Calculated properties

[r²SCAN+rVV10] BiBa2Cl (space group R-3m, rhombohedral): calculated energy gap = 0.94 eV
[HSE] BiCa2Br (space group R-3m, rhombohedral): calculated energy gap = 1.08 eV
[HSE] chalcopyrite AlCuS2 (space group I-42d, tetragonal): calculated energy gap = 3.16 eV; vs expt.: band gap 3.5 eV (chalcopyrite, 298 K)
[GW (G0W0 from r²SCAN)] In2AgS3I (space group Cm, monoclinic), start: r²SCAN: calculated energy gap = 1.94 eV
[r²SCAN] NbMg2N3 (space group Cmc21, orthorhombic): calculated energy gap = 3.06 eV
[r²SCAN] chalcopyrite AgAlS2 (space group I-42d): calculated energy gap = 2.51 eV; vs expt.: band gap 3.13 eV (chalcopyrite)
[HSE] Ca2SbI (space group R-3m, rhombohedral): calculated energy gap = 1.73 eV